First-principles data

With r2SCAN meta-GGA, we obtain for Mn2FeAl3 (P4/mmm) a gain of a non-collinear order over the lowest collinear one of 39.7 meV per magnetic atom, a gain of a non-collinear order with the crystal held of 39.6 meV per magnetic atom, a gain of a non-coplanar order over the lowest flat or collinear one of 0.0 meV per magnetic atom, a gain of the lowest order found, collinear or not, over the try's own of 39.7 meV per magnetic atom, an angle between the nearest spins that lie on no one line of 77 ° and a lead of the lowest order, collinear or not, over parallel spins of 80 meV per magnetic atom. Calculations on Mn3Zn5 (Cmmm) with r2SCAN meta-GGA yield a gain of a non-collinear order over the lowest collinear one of 0.0 meV per magnetic atom, a gain of a non-collinear order with the crystal held of 0.0 meV per magnetic atom, a gain of a non-coplanar order over the lowest flat or collinear one of 0.0 meV per magnetic atom, a gain of the lowest order found, collinear or not, over the try's own of 0.0 meV per magnetic atom, a net moment per magnetic atom with spins free to turn of 1.23 μB and a magnetisation with spins free to turn of 0.38 T. Calculations on Ca2Ru2O7 (Fd-3m) with r2SCAN meta-GGA yield a gain of a non-collinear order over the lowest collinear one of 0.0 meV per magnetic atom, a gain of a non-collinear order with the crystal held of 0.0 meV per magnetic atom, a gain of a non-coplanar order over the lowest flat or collinear one of 0.0 meV per magnetic atom, a gain of the lowest order found, collinear or not, over the try's own of 0.0 meV per magnetic atom, a net moment per magnetic atom with spins free to turn of 0.00 μB and a magnetisation with spins free to turn of 0.00 T. With r2SCAN meta-GGA, we obtain for MnWN2 (Pbcm) a gain of a non-collinear order over the lowest collinear one of 0.0 meV per magnetic atom, a gain of a non-collinear order with the crystal held of 0.0 meV per magnetic atom, a gain of a non-coplanar order over the lowest flat or collinear one of 0.0 meV per magnetic atom, a gain of the lowest order found, collinear or not, over the try's own of 0.0 meV per magnetic atom, a net moment per magnetic atom with spins free to turn of 0.00 μB and a magnetisation with spins free to turn of 0.00 T. With r2SCAN meta-GGA, we obtain for Mn3GaVSe8 (R3m) a gain of a non-collinear order over the lowest collinear one of 0.0 meV per magnetic atom, a gain of a non-collinear order with the crystal held of 0.0 meV per magnetic atom, a gain of a non-coplanar order over the lowest flat or collinear one of 0.0 meV per magnetic atom, a gain of the lowest order found, collinear or not, over the try's own of 40.6 meV per magnetic atom, a net moment per magnetic atom with spins free to turn of 3.25 μB and a magnetisation with spins free to turn of 0.52 T. With r2SCAN+rVV10, we obtain for NiVTe2 (Pmna) a gain of a non-collinear order over the lowest collinear one of 0.0 meV per magnetic atom, a gain of a non-collinear order with the crystal held of 0.0 meV per magnetic atom, a gain of a non-coplanar order over the lowest flat or collinear one of 0.0 meV per magnetic atom, a gain of the lowest order found, collinear or not, over the try's own of 0.0 meV per magnetic atom, a net moment per magnetic atom with spins free to turn of 0.00 μB and a magnetisation with spins free to turn of 0.00 T.